## gaseous HfCl4(NMe3)⁻, doublet, anion of: tetrachloro(trimethylamine)hafnium
ωB97X-D3(BJ) results
maximum Cl–Hf–N valence angle: 160 degrees

## gas-phase ion-pair formation e⁻ + Ag(allyl) → Ag⁺ + allyl⁻ + e⁻
B2GP-PLYP-D3(BJ)//ωB97X-D3(BJ) results
remark: not checked against measurements
thermochemical reaction threshold ΔE(0 K): 8.39 eV

## interface model of orthorhombic Hf0.5Zr0.5O2(100) on a-SiO2, O atom (bonded to 3 Si at 1.75 to 1.82 Å; 4.5 Å from the defect's centre; 5.1 Å into the amorphous SiO2 from the interface) at an O vacancy (charge +2; 3.3 Å into the amorphous SiO2 from the interface) in a stack
PBEsol ΔSCF on HSE06 geometries results
remark: atoms' shifts narrowly missed their lab check; one small model of the interface; the alloy is an ordered stand-in
defect-induced shift in the O 1s binding energy of the same atom: 2.82 eV
O 1s ΔBE, initial-state part (with defect minus without, same atom): 3.20 eV
final-state component of the O 1s CLS vs. the same atom in the defect-free cell: -0.38 eV

## m-hafnium(IV) oxide, Ag_{Hf}, charge -1, atom: Ag with 4 O at 1.96 to 2.04 Å, part of the defect
r²SCAN ΔSCF results
remark: such values missed their lab check, which had only other elements
initial-state term of ΔEB(Ag 3d) (reference: Ag on the Hf site, defect charge -3): 6.18 eV

## gaseous CrBr2⁺, quartet, cation of: chromium dibromide
ωB97X-D3(BJ) results
Cr–Br distance (center to ligand): 2.200 angstrom
θ_Br-Cr-Br: 122 degrees

## gaseous NBr3
PBE0-D3(BJ) results
distance from the central N to the ligand Br atom: 1.905 angstrom
IAO partial charge of the central N atom: -0.42 e
Bader charge of the central N atom: -0.51 e

## gaseous TaH4, name: tantalum tetrahydride
PBE0-D3(BJ)//ωB97X-D3(BJ) results
remark: not checked against measurements
first vertical ionization energy: 7.91 eV
adiabatic ionization potential: 7.89 eV
electron affinity at the fixed neutral geometry: 1.16 eV
adiabatic electron affinity (EA_a): 1.29 eV
vertical photodetachment energy of the anion: 1.42 eV

## 4H-SiC(0001), with one H on each top Si atom, after adsorbing 6.1 HCl per nm², 0.98 nm² cell
r²SCAN+rVV10 results
remark: a rebuilt layer, which a real surface needn't reach; from a provisional projection; on the hexagonally stacked one of this polytype's two terraces
initial-state average ICOHP of the back bonds to C left unbroken, for surface Si that gains 1 added Cl neighbours: -7.02 eV
avg. ICOHP (Si–C back bonds, intact), after modification, surface Si bound to 1 added Cl: -7.30 eV

## substrate-free Hf0.5Zr0.5O2 film 8 cation layers thick, cut parallel to the (112) plane of the tetragonal P42/nmc crystal, layered order with alternate Hf and Zr planes, 3.6 × 3.6 × 5.2 Å reference cell for indices, -3% biaxial lattice strain, no surface passivation
r²SCAN+rVV10 results
remark: not checked against measurements; the film left that phase as it relaxed, and what it became depends on the search
effective coordination number in cation layer 1 from the surface, averaged over both faces: 5.2
effective coordination number in cation layer 2 from the surface, averaged over both faces: 6.4
effective coordination number in cation layer 3 from the surface, averaged over both faces: 6.5
effective coordination number in cation layer 4 from the surface, averaged over both faces: 6.45

## SiF4 + AlCl3 → SiClF3 + AlCl2F TS (ligand exchange, gas phase), on the singlet surface
ωB97X-D3(BJ) results
magnitude of the imaginary wavenumber: 88 cm-1
Σq_Hirshfeld (atoms of reactant 1): -0.07 e

## beta-Ga2O3 in C2/m, Te on O's site, on the O site with 4 Ga neighbours at a mean 2.01 Å, net spin 0 μB at charge +6 and 1 μB at charge +5, in a metastable form at charge +5
DFT-r2SCAN results
remark: it has rearranged away from the named sites; the same atoms are lower as another defect; one charge is never the lowest (negative U); an unsure charge correction; the host also self-traps holes; from an extrapolated curve; such barriers missed their lab check, and real ones can be far lower
activation barrier for capture of a hole at charge +5, Marcus model: 0.07 eV

## amorphous InGaZnO4 quenched at 3 K/ps, Ga atom (bonded to 4 O; 3.08 Å from the defect) at interstitial H (charge -1; as a hydroxyl; nearest metals Ga at 2.4 Å, In at 2.6 Å, Ga at 2.7 Å, Ga at 2.9 Å and Zn at 3.1 Å)
DFT-r2SCAN results
remark: such values missed their lab check; a learned potential made the glass; metals trap two of the electrons, and in HSE06 such forms are almost never as stable as charge +1
⁷¹Ga C_Q: 20.8 MHz
electric-field-gradient (EFG) asymmetry η: 0.86

## a-InZnO (In:Zn = 1:3), In atom (bonded to 5 O; to 6 O without the defect; 2.75 Å from the defect) at interstitial H (charge -1; as H on metal; nearest metals Zn at 1.6 Å, Zn at 1.9 Å, In at 2.7 Å, Zn at 2.9 Å and Zn at 2.9 Å)
HSE06 on r²SCAN geometries results
remark: such values missed their lab check, which had only other elements; a learned potential made the glass; usually not the lowest form at this charge; includes a lasting rearrangement of the glass; the sign means little, as η is near 1
¹¹⁵In NQCC (C_Q): 330 MHz

## a Si dangling bond (backed by two O and one Si) near the interface of SiO2 on Si(110), 1.4 Å into the amorphous SiO2 from interface 1, total charge 0, reaction: Si-H + H′2 → Si-H′ + HH′
DFT-r2SCAN results
remark: one path at one site in one model; only H's modes are counted; the same calculation in HSE06 missed its lab check
vibrational zero-point term in the forward activation barrier for ¹H: -0.048 eV
ZPE(TS) − ZPE(initial state), D isotope: -0.034 eV
ZPE(transition state) − ZPE(final state) for hydrogen: 0.011 eV
zero-point contribution to the barrier of the back reaction with deuterium: 0.008 eV
zero-point energy correction to the reaction energy, with hydrogen: -0.058 eV
ZPE correction to the reaction energy (D): -0.041 eV

## Al in Fm-3m, Ca on Al's site at the intrinsic stacking fault on (111), relative to its site in the bulk
r²SCAN (VASP) results
remark: not checked against measurements
site energy at 1.2 Å from the fault center (hexagonal stacking): -0.255 eV
E_seg (cubic stacking, 3.5 Å from the fault midplane): -0.166 eV
E_seg (cubic stacking, 5.8 Å from the fault midplane): 0.042 eV
E_seg (cubic stacking, 10.4 Å from the fault midplane): -0.001 eV

## the gas-phase ion-pair formation e⁻ + SiH3(OCH2CF3) → SiH3⁺ + OCH2CF3⁻ + e⁻
ωB97M-V//ωB97X-D3(BJ) results
remark: not checked against measurements
thermochemical reaction threshold ΔE(0 K): 10.28 eV

## antipolar orthorhombic (Pbca) HfO2 with N on 3.12% of the anion sites and compensating vacancies on 1.56% of the O sites, stress-free, Hf32O61N2 cell
DFT (LDA) results
remark: not checked against measurements
smallest pseudocubic lattice constant: 4.955 angstrom
intermediate edge length of the pseudocubic cell: 5.021 angstrom
largest of the three pseudocubic cell lengths: 5.174 angstrom

## amorphous phase of In-Ga-Zn-O with 1:3:2 cation stoichiometry, O atom (bonded to 2 Ga and 1 Zn; 3.67 Å from the defect) at interstitial H (charge -1; as a hydroxyl; nearest metals Ga at 2.3 Å, Zn at 2.5 Å, Ga at 2.8 Å, Zn at 2.8 Å and Ga at 2.9 Å)
DFT-r2SCAN results
remark: such values missed their lab check; a learned potential made the glass; metals trap two of the electrons, and in HSE06 such forms are almost never as stable as charge +1
¹⁷O quadrupole coupling C_Q (eQV_zz/h): 4.70 MHz
electric-field-gradient (EFG) asymmetry η: 0.29

## Si2Cl6 adsorbed on the (010) surface of NiSi with mixed Ni/Si termination (lattice parameters b < a < c)
rev-vdW-DF2 results
remark: this method missed its lab check on binding energies
harmonic-oscillator adsorption free energy at 10 Pa, 200 °C: 0.77 eV
harmonic-oscillator adsorption free energy at 10 Pa, 300 °C: 1.03 eV
harmonic-oscillator adsorption free energy at 10 Pa, 400 °C: 1.28 eV

## MgSiO3 (amorphous), reaction Si-O + NH3 → Si-NH2 + H-O of one molecule with one Si-O bond, one typical site, d(Si–O) = 1.62 Å, ∠Si–O–X = 80°, 128° and 139° to this bond, attacked Si coordination 4 O, leaving O coordination 1 Si + 3 Mg
r²SCAN on r²SCAN+rVV10 geometries results
remark: barely checked against measurements; a learned potential made the glass; other bonds change too; probably about 0.2 eV too low, to judge by coupled cluster on molecules; the search is unsure in glasses with a metal; the highest of 3 saddles; includes the molecule's move from another atom, where it may react more easily
ΔE‡ relative to the molecule's lowest minimum beside the bond: 1.65 eV

## the gas-phase ion-pair formation e⁻ + B(OMe)2 → B(OMe)⁺ + OCH3⁻ + e⁻
r²SCAN-D4//ωB97X-D3(BJ) results
remark: not checked against measurements
thermochemical reaction threshold ΔE(0 K): 11.06 eV

## AlCl3 in C2/m
rev-vdW-DF2 results
maximum phonon frequency without non-analytical term correction (NAC): 437 cm-1
zero-point energy: 0.041 eV per atom
molar vibrational entropy at 298 K (per mole of formula units): 111.4 J/(mol K)

## fivefold-coordinated site on ScF3(100), ligand transfer F* + HCl → Cl* + HF, which hands Cl to a top Sc atom (originally bonded to 5 F), 1.62 nm^2 surface supercell
r²SCAN+rVV10 results
remark: the saddle covers only a later part of the step; the saddle may be that of another motion
Cl-Sc separation at the saddle point (bond formed in the reaction): 2.53 angstrom
H-F separation at the saddle point (bond formed in the reaction): 0.93 angstrom
H-Cl separation at the saddle point (bond broken in the reaction): 3.40 angstrom
F-Sc separation at the saddle point (bond broken in the reaction): 2.37 angstrom
lower bound for the TS imaginary mode (magnitude): 220 cm-1

## pristine platinum (111) surface, one impact of a neutral 14.3 eV Xe atom, projectile launched 45° from the normal, aimed to miss one top-layer platinum atom by 1.34 Å and another by 1.03 Å, 0 K substrate, taken when the projectile feels the strongest force
PBEsol on r²SCAN geometries results
remark: not checked against measurements; one trajectory, not a mean
relative potential energy (reference: substrate at rest, projectile far from the surface): 5.07 eV

## an isolated pair of neutral O and Ga atoms, lowest electronic state found, relative to the separate atoms
scalar-relativistic r²SCAN results
remark: not checked against measurements
E_int at R = 1.5 Å: -3.722 eV

## gaseous Rh(NH2NH)(CO)4
ωB97X-D3(BJ) results
remark: a species has a lower, rearranged form
net dipole moment: 2.35 D

## NH2/NH-terminated β-Si3N4(0001) (6.0 NH2 nm⁻², 6.0 NH nm⁻²), band of the symmetric N-H stretch of NH2 bonded to Si (one mode per cell) at the reacting site after the step N-H* + MoF6 → N-MoF5* + HF, supercell cross-section 1.5 nm²
DFT-PBEsol results
remark: such values missed their lab check in r2SCAN+rVV10; the product may have lower forms
ν̃_harm: 3405 cm-1

## aluminium nitride (AlN), Co_{Al}
DD-RSH-CAM results
distance between Co and its nearest neighbor N in the +1 charge state: 1.88 angstrom
displacement of Co from the lattice site in charge state +1: 0.13 angstrom
distance between Co and its nearest neighbor N in the 0 charge state: 1.93 angstrom
displacement of Co from the lattice site in charge state 0: 0.02 angstrom
distance between Co and its nearest neighbor N in the -1 charge state: 2.03 angstrom
displacement of Co from the lattice site in charge state -1: 0.01 angstrom

## rutile TiO2 in P42/mnm, interstitial H, charge 0, spin 1/2, about C1 symmetry, nucleus: H with 1 O at 0.98 Å and 1 Ti at 2.39 Å, part of the defect, 2.5 Å from the atom with the most spin
DD-PBE0 on HSE06 geometries results
¹H isotropic hyperfine coupling constant: -0.02 MHz
T(¹H) (A∥ = A_iso + 2T): 3.10 MHz
atomic spin population (Voronoi partitioning): 0.002 electrons

## H-terminated Si(110) except at the reaction site, reaction SiHCl3(g) → SiHCl2* + Cl* (dissociative adsorption) at two bonded surface atoms (bare Si and bare Si), periodic surface cell, 1.25 nm²
transition-state theory on rev-vdW-DF2//r²SCAN+rVV10 results
remark: r2SCAN+rVV10 missed its lab check on barriers
common logarithm of the rate constant in s⁻¹ for the adsorbed reactant to cross the barrier at 800 °C: 10.8
common logarithm of the rate constant in s⁻¹ for the adsorbed reactant to cross the barrier at 1000 °C: 10.9

## gas-phase ion-pair formation e⁻ + SeMe2 → SeMe⁻ + CH3⁺ + e⁻
CCSD(T)//ωB97X-D3(BJ) results
remark: not checked against measurements
thermochemical reaction threshold ΔE(0 K): 10.70 eV

## scission of surface-bound CH3NH into surface-bound CH3 and NH on the Al/Ni termination of NiAl(110)
optB88-vdW//rev-vdW-DF2 results
remark: the same calculation in rev-vdW-DF2 missed its lab check
energy barrier for the surface reaction from the adsorbed initial state: 1.65 eV